Computed values

Pr₂Cu₂O₅ in Pbam
functional: r²SCAN+U
ρ_calc: 7.27 g cm⁻³
energy relative to competing phases: 17 meV per atom

Ca₂Mg₆SnP₆ in R3̄
functional: r²SCAN, without spin-orbit coupling, over all directions
electron effective mass: 0.44 m0

Ca5Tm10H4O10F16 in P-3m1
functional: r2SCAN
modulus of rigidity: 57 GPa
Young's modulus of elasticity: 145 GPa

Cu2Ga2Te3Se in C2
functional: r²SCAN+rVV10
ρ_calc: 5.93 g cm⁻³
energy relative to competing phases: 12 meV per atom
cohesive energy Ec: 3.44 eV atom⁻¹

ZnGa2GeP4 in I-4
functional: TASK
calculated TASK lowest direct band gap minus fundamental band gap: 0.21 eV

Ag₂PdO₃ in R32, temperature: 900, bands: hse06, carriers: electrons, doping: 19
functional: AMSET without the carriers' screening of phonons (r²SCAN's bands fitted to HSE06's, with spin-orbit coupling)
n-type carrier mobility at 900 K computed with AMSET: 10 cm² V⁻¹ s⁻¹
AMSET-calculated n-type mobility at 900 K along the axis with the second-highest mobility: 13 cm² V⁻¹ s⁻¹
POP share of the total electron scattering rate at 900 K (pure crystal): 72 %
polar optical phonon scattering rate of electrons in the pure crystal at 900 K: 95.3 per ps
μe (n = 10¹⁹ cm⁻³, 900 K, AMSET): 9 cm² V⁻¹ s⁻¹
electrical conductivity at an electron concentration of 10¹⁹ cm⁻³ and 900 K (AMSET): 14 S/cm

BaSr3Zn4Sn19 in R3m
functional: r²SCAN+rVV10
largest eigenvalue of κ_lat (r2SCAN, phonon BTE, T = 300 K): 0.31 W/(m K)

PaS in Fm-3m
functional: r2SCAN
E_f: -1.73 eV atom⁻¹

ordered Hf₀.₅Zr₀.₅N in R3̄m
functional: G0W0 from r²SCAN
hot-electron lifetime at 2 eV (G0W0): 7.5 fs
electron λ_inel (2 eV, G₀W₀): 6.6 nm
electron λ_inel (5 eV, G₀W₀): 1.0 nm
G0W0 hole lifetime at 2 eV: 5.8 fs
inelastic scattering length of holes at 2 eV in the G0W0 approximation: 5.6 nm

InP₆N₁₁ in Cm
functional: HSE06
calculated bandgap energy: 3.89 eV

CsAlS₂ in C2/c, (0 1 0) slab
functional: r2SCAN
E_surf: 0.11 J/m2

KSe₃ in C2
functional: r²SCAN+rVV10
modulus of rigidity: 6 GPa
Young's modulus of elasticity: 15 GPa

Pd3RuO8 in R-3m
functional: r2SCAN
ρ_calc: 5.75 g cm⁻³
energy relative to competing phases: 112 meV per atom
cohesive energy Ec: 3.98 eV atom⁻¹

ZnMoN₂ in P6₃mc
functional: the Bethe-Salpeter equation for an X-ray absorption spectrum (on r²SCAN's bands)
remark: at one of N's 2 sites
N K-edge XANES first-peak cross section (BSE): 3.23 Mb

Ti4CN3 in Pm-3m
functional: r2SCAN
K0: 290 GPa

PtAg₂H₂ in Cmcm, (0 1 0) slab
functional: r²SCAN+D4
work function φ: 4.64 eV

CdSb₂Se₂S₂ in C2/m
functional: Meep, on r²SCAN+D4 with the gap of HSE06
wire grid polarizer contrast ratio at 365 nm: 38.8 dB
wire-grid polarizer transmittance at 365 nm: 58 %

CuTa₄Te₄ in Pbam
functional: rev-vdW-DF2
E_f: -0.20 eV atom⁻¹

WTc in P4₂/mmc, (2 0 1) slab
functional: r2SCAN
work function φ: 4.50 eV

Bi4Ti3O12 in I-43d
functional: r2SCAN
E_f: -2.26 eV atom⁻¹

TaCuSi in I4/mmm
functional: Meep, on r²SCAN
dense-line contrast of the mask: 95.4 %
mask ΔBF between two pitches: 5.4 nm

ZnGa₄Se₅ in P3̄m1, gap: HSE06, wavelength: 589, thickness: 500
functional: HSE06 (with r²SCAN's spin-orbit coupling added)
calculated SOC-corrected band gap: 1.71 eV
calculated difference between the minimum direct and fundamental band gaps including spin–orbit coupling: 0.00 eV

MoSe₂ in P6̄m2, carriers: electrons
functional: HSE06
HSE06 electron effective mass along the lightest direction: 0.58 m0
largest principal electron effective mass (HSE06): 1.11 m0
assured conduction-band density of states effective mass at the HSE06 level: 1.64 m0
n-type Fermi surface complexity factor Nv*K* from HSE06: 6
assured Nv*K* for electrons (HSE06): 3.8
minimum vertical separation between the two lowest conduction bands near the CBM (HSE06): 0.72 eV

CdZnSbAs in P212121, temperature: 600, bands: hse06, carriers: holes, doping: 19
functional: AMSET without the carriers' screening of phonons (r²SCAN's bands fitted to HSE06's, without spin-orbit coupling)
AMSET thermopower at 600 K for 10¹⁹ cm⁻³ hole doping: 298 uV/K
(S²σ)_max for hole doping (AMSET, T = 600 K): 26.4 μW/(cm K²)
(S²σ)_max for hole doping along the highest-PF axis (AMSET, T = 600 K): 32.0 μW/(cm K²)
AMSET p-type PF_best/PF_worst at 600 K and the optimal doping for the best axis: 1.8
dimensionless figure of merit at 600 K, optimized over hole concentration, for an assumed phonon thermal conductivity: 0.91

CsYMgS₃ in Cmcm
functional: r²SCAN+rVV10
magnetic moment: 0.00 μ_B/atom

Ti5O4N3 in C2/m
functional: r2SCAN
atomic volume: 10.4 Å3/atom

Sr₆CBi₂ in Fm3̄m
functional: r2SCAN
atomic volume: 35.3 Å3/atom

SrAc₂O₄ in I4̄2d
functional: HSE06
calculated bandgap energy: 5.41 eV

HfZn2Al in P4/mmm, spin-orbit: if heavy
functional: the Boltzmann equation for a metal (r²SCAN, scaled by Ziman's formula, with PBEsol's spin-orbit correction)
phonon-limited resistivity at 77 K from the Ziman formula (r2SCAN, including any spin-orbit correction): 1.70 μΩ-cm

Li2O in Fm-3m
functional: r²SCAN, without spin-orbit coupling, over all directions
electron effective mass: 0.52 m0

InGe₃P in Imm2
functional: r²SCAN+rVV10
E_f: -0.10 eV atom⁻¹

W₉O₂₂N₂ in Cmmm
functional: PBEsol
K0: 237 GPa